Calculated properties

| compound | space group | case | theory | result |
|---|---|---|---|---|
| Li(NH3)Cl | Pmn21 | - | r2SCAN+rVV10 | exfoliation energy 24.8 meV Å⁻² |
| PbBi2O4Br2 | Ccce | - | r2SCAN+rVV10 | exfoliation energy 19.0 meV Å⁻² |
| AcHCl2 | P63/mmc | - | rev-vdW-DF2 | exfoliation energy 11.9 meV Å⁻² |
| LuOCl | R-3m | orbitals: Cl Lu O | r2SCAN+D4 | exfoliation energy 10.0 meV Å⁻²; Cl s contribution to the monolayer valence band maximum 0.0 %; monolayer VBM Cl(p) fraction 37 %; Lu s contribution to the monolayer valence band maximum 0.0 %; Lu d character at the valence band maximum of the free-standing monolayer 1 %; share of Lu f at the top of a free layer's filled states 8 % |